Computed values

1. RhIn5 [I4/mcm], Sn incorporated on the In sublattice (SnIn) (10-fold site), substitution level 1/20: DFT-r2SCAN substitution energy 0.26 eV
2. copper germanium sulphide [Imm2], O incorporated on the S sublattice (OS) (next to 2 Cu and 2 Ge), substitution level 1/15: GAM (remark: doubtful: it includes the strain energy of another functional's geometry) substitution energy -1.04 eV
3. Sc3Co2Si3 [Cmcm], Sb incorporated on the Si sublattice (SbSi) (next to 3 Co, 5 Sc and 1 Si), substitution level 1/18: DFT-PBEsol substitution energy 0.98 eV
4. InGa3Se4, Al substituting for Ga (site 3 of 3) in a sheet, 1 in 12: DFT-r2SCAN substitution energy -0.42 eV